Computed values

| formula | system | method | remark | result |
|---|---|---|---|---|
| Si(111) slab with every first-layer Si singly terminated by Cl | surface Si atom (bonded to Si, and to 3 O of the adsorbate; 1.7 Å below the adsorbate-free surface's top heavy atom) beside reacted RuO4 (split into ClO2Ru (with Cl from the slab, on Si) and 2 × O (on Si)), coverage 0.87 per nm² | HSE06 ΔSCF on r2SCAN+rVV10 geometries | its lab check passed, but had no case like this; other products may be lower | core-level Si 2p3/2 binding energy (from the vacuum level of the adsorbate-free surface, calibrated to one measured line) 106.78 eV; core-level Si 2p3/2 binding-energy shift (relative to the substrate's own line) 1.55 eV |
| dimerized (100) surface of Si$_{0.5}$Ge$_{0.5}$ with (2×1) periodicity and one hydrogen atom adsorbed on each dimer atom | surface Si atom (bonded to H, Si and Ge, and to N of the adsorbate; level with the adsorbate-free surface's top heavy atom) beside reacted Al(NMe2)3 (inserted into a surface Ge-Si bond), coverage 0.82 per nm² | HSE06 ΔSCF on r2SCAN+rVV10 geometries | its lab check passed, but had no case like this; one random arrangement of the alloy; other products may be lower | core-level Si 2p3/2 binding energy (from the vacuum level of the adsorbate-free surface, calibrated to one measured line) 105.10 eV; core-level Si 2p3/2 binding-energy shift (relative to the substrate's own line) 1.10 eV |
| clean monoclinic HfO$_{2}$(-111) slab | Si atom (bonded to H and 3 N, and to O of the surface) of intact adsorbed SiH(NMe2)3, coverage 0.76 per nm² | PBEsol ΔSCF on r2SCAN+rVV10 geometries | its lab check passed, but had no case like this | core-level Si 2p3/2 binding energy (from the vacuum level of the adsorbate-free surface, calibrated to one measured line) 106.78 eV |
| amorphous SiO2 with 4.1 OH per nm² | Si atom (in C2H5OSi; bonded to O, and to 3 O of the surface) of the adsorbed product of the step O-H* + (O)2Si(OEt)2* → (O)3Si(OEt)* + EtOH (earlier: Si(OEt)4 binds at O-H and loses OEt as EtOH, then the grafted group loses OEt as EtOH to another O-H), coverage 0.69 per nm² | r2SCAN ΔSCF on r2SCAN+rVV10 geometries | its lab check passed, but had no case like this; one small patch, and a learned potential made the glass; the surface is metastable, as it has a lower form; the product may have lower forms | core-level Si 2p3/2 binding energy (from the vacuum level of the adsorbate-free surface, calibrated to one measured line) 108.78 eV; core-level Si 2p3/2 binding-energy shift (relative to the substrate's own line) -0.08 eV; initial-state part of the Si 2p3/2 shift (relative to the substrate's own line) -0.19 eV; final-state (screening) part of the Si 2p3/2 shift (relative to the substrate's own line) 0.11 eV |
| Ir(111)-(2×2)-O (θ = 1/4, fcc sites) | Si atom (in C2H7NSi; bonded to H and N, and to O and Ir of the surface) of reacted SiH3(NMe2) (split into C2H7NSi (on Ir and O), H (on Ir) and OH (with O from the slab, with no bond to the surface)), coverage 0.98 per nm² | RPBE ΔSCF on r2SCAN+rVV10 geometries | its lab check passed, but had no case like this; other products may be lower | core-level Si 2p3/2 binding energy (from the Fermi level, calibrated to one measured line) 100.29 eV |
| bare β-Si3N4(0001) | surface Si atom (bonded to 3 N, and to O of the adsorbate; 0.3 Å below the adsorbate-free surface's top heavy atom) beside intact adsorbed AlMe2(OiPr), coverage 0.67 per nm² | r2SCAN ΔSCF on r2SCAN+rVV10 geometries | its lab check passed, but had no case like this; the surface is metastable, as it has a lower form; at best metastable, as a reacted form is lower | core-level Si 2p3/2 binding energy (from the vacuum level of the adsorbate-free surface, calibrated to one measured line) 107.98 eV; core-level Si 2p3/2 binding-energy shift (relative to the substrate's own line) 1.17 eV; initial-state part of the Si 2p3/2 shift (relative to the substrate's own line) 1.08 eV; final-state (screening) part of the Si 2p3/2 shift (relative to the substrate's own line) 0.09 eV |
| hydroxylated wurtzite ZnO(10-10), with 3.0 terminal OH, 3.0 bridging OH and 3.0 H$_{2}$O per nm² of surface | Si atom (in C3H9Si; bonded to 3 C, and to O of the surface) of reacted SiMe3Cl (split into C3H10OSi (with OH from the slab, with no bond to the surface) and Cl (on Zn)), coverage 0.75 per nm² | PBEsol ΔSCF on r2SCAN+rVV10 geometries | its lab check passed, but had no case like this; other products may be lower | core-level Si 2p3/2 binding energy (from the vacuum level of the adsorbate-free surface, calibrated to one measured line) 105.60 eV |